- Ca3Nb4O12F2 (space group R-3m, No. 166): r2SCAN meta-GGA elastic constant (C11) 267 GPa, elastic constant (C12) 70.1 GPa, elastic constant (C13) 73.2 GPa, elastic constant (C33) 252 GPa, elastic constant (C44) 82.7 GPa, elastic constant (C14) 9.1 GPa
- Fe6Pd12Zn (space group R-3, No. 148): r2SCAN meta-GGA plasma frequency 5.00 eV, rms Fermi velocity 4.75 ×10⁵ m/s, resistivity times mean free path 13.7 ×10⁻¹⁶ Ω m², lowest plasma frequency 5.00 eV, highest plasma frequency 5.01 eV, resistivity times mean free path along best axis 13.6 ×10⁻¹⁶ Ω m²